First-principles data

MnInTiSe3 (space group P21/m)
functional: DFT (r2SCAN)
K$_0$: 30 GPa

rhombohedral C$_{16}$H$_{39}$NaO$_6$Si$_3$ (space group R3, rhombohedral)
functional: r²SCAN+rVV10
K$_0$: 8 GPa

cubic MgIn$_3$ (space group Pm$\bar{3}$m, cubic)
functional: DFT (r2SCAN)
K$_0$: 46 GPa

cubic RbKMnF$_6$ (space group F$\bar{4}$3m, cubic)
functional: r²SCAN+U
K$_0$: 22 GPa

orthorhombic Nb$_7$Mo$_5$ (space group Cmmm, orthorhombic)
functional: DFT (r2SCAN)
K$_0$: 213 GPa

cubic NiCu$_3$ (space group Pm$\bar{3}$m, cubic)
functional: DFT (r2SCAN)
K$_0$: 179 GPa

Rb2TlInCl6 (space group P21/c)
functional: r²SCAN+rVV10
K$_0$: 20 GPa

BaPt2Au (space group R-3m)
functional: DFT (r2SCAN)
K$_0$: 78 GPa

orthorhombic BaGe$_6$ (space group Cmcm, orthorhombic)
functional: DFT (r2SCAN)
K$_0$: 56 GPa

Ni2Nb9S6 (space group P-62m)
functional: DFT (r2SCAN)
K$_0$: 126 GPa

Ca3Cu2Ge3 (space group Cmcm)
functional: DFT (r2SCAN)
K$_0$: 64 GPa

tetragonal BaScCo$_4$P$_4$ (space group P4/mmm, tetragonal)
functional: DFT (r2SCAN)
K$_0$: 110 GPa